Computed values

Formula & Case & Theory & Remark & Result \\
\hline
orthorhombic (Pca2_1) ZrO2(001) ferroelectric capacitor with Zr-terminated ZrB2(0001) electrodes at zero bias & 8 cation monolayers, AlB2-structured ZrB2 epitaxially strained to the film, atomically sharp interfaces, single domain, P measured from cubic fluorite, layers counted from the interface P points away from & r2SCAN+rVV10 & not checked against measurements; the film became distorted at an interface & density of states at the Fermi level in cation plane 7 0.035 per eV per cation; density of states at the Fermi level in cation plane 8 0.16 per eV per cation \\
MFM capacitor of tetragonal (P4mm) PbZr0.5Ti0.5O3 (001) with its Ir-terminated IrAl(001) top and bottom electrodes shorted & 16 cation planes thick, ending in (Zr,Ti)O2 below and PbO above, ordered alloy, CsCl-type IrAl strained to fit the film, abrupt single-domain model, polarized toward the top interface, planes counted from the interface that the polarization points away from & r2SCAN+rVV10 & not checked against measurements; the electrode is strained by up to 5.7% & density of states at the Fermi level in cation plane 7 3.5e-07 per eV per cation; density of states at the Fermi level in cation plane 8 2.1e-08 per eV per cation; density of states at the Fermi level in cation plane 9 3.5e-07 per eV per cation; density of states at the Fermi level in cation plane 10 3.1e-07 per eV per cation; density of states at the Fermi level in cation plane 11 7.7e-06 per eV per cation; density of states at the Fermi level in cation plane 12 2.1e-05 per eV per cation \\
orthorhombic (Pca2_1) Hf0.5Zr0.5O2(001) ferroelectric capacitor with Ti-terminated TiN(111) electrodes at zero bias & 8 cation planes thick, ordered alloy, rock-salt TiN strained to fit the film, single domain, polarization counted from cubic fluorite, with Ge in place of all the outermost cations at its top interface, polarized toward the top interface, planes counted from the interface that the polarization points away from & r2SCAN+rVV10 & not checked against measurements; an interface reacted & density of states at the Fermi level in cation plane 7 0.0062 per eV per cation; density of states at the Fermi level in cation plane 8 0.056 per eV per cation \\
parallel-plate capacitor of wurtzite-type Al0.67Sc0.33N(0001) with both Pt(111) plates grounded & 8 cation planes thick, ordered alloy with zigzag chains of the rarer cation, fcc Pt strained to fit the film, abrupt single-domain model, with Hf in place of all the outermost cations at its top interface, polarized toward the top interface, planes counted from the interface that the polarization points away from & r2SCAN+rVV10 & not checked against measurements & density of states at the Fermi level in cation plane 7 0.0029 per eV per cation; density of states at the Fermi level in cation plane 8 0.092 per eV per cation \\